Computed values

At the PBEsol + harmonic transition-state theory on rescaled r2SCAN geometries and vibrations level, S diffusing interstitially in WSi₂ (I4/mmm, no. 139) (direction of maximum diffusivity, lying in (001), in 1 bar H₂S + 1 bar H₂, extrapolated from the dilute limit ignoring compound formation) (remark: not checked against measurements) shows a log10 P (permeability in atoms/m/s, T = 100 °C) of -86.6, a log10 P (permeability in atoms/m/s, T = 400 °C) of -39.3 and a log10 P (permeability in atoms/m/s, T = 800 °C) of -17.2.

At the PBEsol + harmonic transition-state theory on rescaled r2SCAN geometries and vibrations level, S diffusing interstitially in TaSi₂ (P6₂22, no. 180) (kick-out configuration with S in place of Si at the energy minimum, transport along the fastest axis [001], 1 bar S₂ atmosphere, hypothetical dilute solution with no compound forming) (remark: not checked against measurements; one saddle of the network is mostly a move of host atoms, with an assumed prefactor; reaching this path from the most stable site may cost more) shows a log10 P (permeability in atoms/m/s, T = 100 °C) of -47.7, a log10 P (permeability in atoms/m/s, T = 400 °C) of -18.9 and a log10 P (permeability in atoms/m/s, T = 800 °C) of -5.6.

At the PBEsol + harmonic transition-state theory on rescaled r2SCAN geometries and vibrations level, F diffusing interstitially in NbB₂ (P6/mmm, no. 191) (fastest direction, in the (001) plane, at 1 bar F₂, assuming a dilute solution and no compound formation) (remark: not checked against measurements; the real crystal is probably full of vacancies, unlike this ideal one) shows a log10 P (permeability in atoms/m/s, T = 100 °C) of -37.2, a log10 P (permeability in atoms/m/s, T = 400 °C) of -12.8 and a log10 P (permeability in atoms/m/s, T = 800 °C) of -1.5.

According to r2SCAN + harmonic transition-state theory, S diffusing interstitially in AuAl₂ (Fm3̄m, no. 225) (S_Au at rest (Au ejected), p(H₂S) = p(H₂) = 1 bar, infinite dilution, compound formation suppressed) (remark: not checked against measurements; the lowest interstitial has a host atom off its site, which may take a high barrier to reach; in the undisturbed crystal it would dissolve less, bind to vacancies more strongly and perhaps move faster) has a log10 P (permeability in atoms/m/s, T = 100 °C) of -15.0, a log10 P (permeability in atoms/m/s, T = 400 °C) of 1.1 and a log10 P (permeability in atoms/m/s, T = 800 °C) of 8.7.